1. H-covered Si(001)-2×1, strained by +1.5% in its plane, reaction H* + H* → H2(g) (recombinative desorption) at neighbouring atoms of two dimers in one row (Si-H and Si-H), 2.44 nm² cell: transition-state theory on rev-vdW-DF2//r²SCAN+rVV10 (remark: r2SCAN+rVV10 missed its lab check on barriers) common logarithm of the reaction rate constant over the barrier (s⁻¹) at T = 400 °C -1.3, common logarithm of the reaction rate constant over the barrier (s⁻¹) at T = 600 °C 2.2, common logarithm of the reaction rate constant over the barrier (s⁻¹) at T = 800 °C 4.4, common logarithm of the reaction rate constant over the barrier (s⁻¹) at T = 1000 °C 6.0
2. α-cristobalite SiO₂(101) with 4.9 single Si-OH groups per nm², reaction O-Hf(OEt)3* + H2O → O-Hf(OH)(OEt)2* + EtOH (co-reactant's ligand exchange; following O-H* + Hf(OEt)4 → O-Hf(OEt)3* + EtOH; the grafted Hf is bonded to one O and one OH of the surface), 1.63 nm² cell: transition-state theory on r²SCAN+rVV10 (remark: this method missed its lab check on barriers; the products lie above the transition state) log10 of the rate coefficient in s⁻¹ for crossing the barrier out of the adsorbed state at 100 °C 8.8, log10 of the rate coefficient in s⁻¹ for crossing the barrier out of the adsorbed state at 200 °C 9.6, log10 of the rate coefficient in s⁻¹ for crossing the barrier out of the adsorbed state at 300 °C 10.1, log10 of the rate coefficient in s⁻¹ for crossing the barrier out of the adsorbed state at 400 °C 10.4
3. otherwise hydrogen-terminated Si(001) 2x1 surface, reaction SiH3* + H* → SiH2* + H2(g) (elimination from an adsorbed fragment; the group's H leaves with the other site's H) at the two atoms of one dimer (Ge-SiH3 and Ge-H), 2.36 nm² cell: transition-state theory on rev-vdW-DF2//r²SCAN+rVV10 (remark: not checked against measurements; a spin crossing wasn't calculated) common logarithm of the reaction rate constant over the barrier (s⁻¹) at T = 400 °C -1.9, common logarithm of the reaction rate constant over the barrier (s⁻¹) at T = 600 °C 1.9, common logarithm of the reaction rate constant over the barrier (s⁻¹) at T = 800 °C 4.3, common logarithm of the reaction rate constant over the barrier (s⁻¹) at T = 1000 °C 5.9